orthorhombic Ca7Sn2GeN2 in #65 / r²SCAN / mean atoms-in-molecules (AIM) charge on Ca 1.35 e / mean atoms-in-molecules (AIM) charge on Sn -1.41 e / mean atoms-in-molecules (AIM) charge on Ge -2.53 e / mean atoms-in-molecules (AIM) charge on N -2.05 e
trigonal Ba3SrRe2N6 in #164 / r²SCAN / mean atoms-in-molecules (AIM) charge on Ba 1.50 e / mean atoms-in-molecules (AIM) charge on Sr 1.57 e / mean atoms-in-molecules (AIM) charge on Re 1.36 e / mean atoms-in-molecules (AIM) charge on N -1.46 e
tetragonal La2Au3Ga4Al in #115 / r²SCAN / mean atoms-in-molecules (AIM) charge on La 1.60 e / mean atoms-in-molecules (AIM) charge on Au -1.31 e / mean atoms-in-molecules (AIM) charge on Ga -0.06 e / mean atoms-in-molecules (AIM) charge on Al 0.97 e
monoclinic Pd5Au4 in #12 / r²SCAN / mean atoms-in-molecules (AIM) charge on Pd 0.07 e / mean atoms-in-molecules (AIM) charge on Au -0.09 e
monoclinic Rb3TlCl6 in #14 / r2SCAN+rVV10 / mean atoms-in-molecules (AIM) charge on Rb 0.87 e / mean atoms-in-molecules (AIM) charge on Tl 1.40 e / mean atoms-in-molecules (AIM) charge on Cl -0.67 e
tetragonal HfTi2Sn in #123 / r²SCAN / mean atoms-in-molecules (AIM) charge on Hf 0.38 e / mean atoms-in-molecules (AIM) charge on Ti 0.62 e / mean atoms-in-molecules (AIM) charge on Sn -1.62 e
orthorhombic Cu2VO4(OH) in #19 / r2SCAN+U / mean atoms-in-molecules (AIM) charge on Cu 1.30 e / mean atoms-in-molecules (AIM) charge on V 2.29 e / mean atoms-in-molecules (AIM) charge on O -1.10 e / mean atoms-in-molecules (AIM) charge on H 0.63 e
Ca2YZn4Si4 in Immm / r²SCAN / mean atoms-in-molecules (AIM) charge on Ca 1.39 e / mean atoms-in-molecules (AIM) charge on Y 1.66 e / mean atoms-in-molecules (AIM) charge on Zn -0.21 e / mean atoms-in-molecules (AIM) charge on Si -0.90 e